DFT results

We ran rev-vdW-DF2 on SiH3SiH2 adsorbed on Ru/Si-terminated CsCl-type RuSi(110) precovered with 16.5 Ru per nm² (in-plane cell area 0.97 nm²) (remark: the program warned about an electronic state; an adsorbed state may be short-lived) and found that its nearest surface Ru distance from adsorbate Si is 2.35 angstrom, its nearest surface Ru distance from adsorbate H is 1.69 angstrom, its longest Si–H bond in the adsorbed species is 1.80 angstrom and its Si-Si bond length of the adsorbed species is 2.36 angstrom.